DFT results

compound	symmetry	theory	result
monoclinic K$_2$ThSnS$_4$	No. 10	r²SCAN+rVV10	hole effective mass at 6 degrees from the crystallographic a direction 0.31 m_0; effective hole mass parallel to b 1.3 m_0; hole effective mass at 6° from the normal to the ab plane 3.2 m_0
C2H3Cl3	P21/c	r²SCAN+rVV10	hole effective mass at 26 degrees from the crystallographic a direction 3.0 m_0; hole effective mass along a direction 3° from [101] 8.8 m_0; effective hole mass parallel to b 9.6 m_0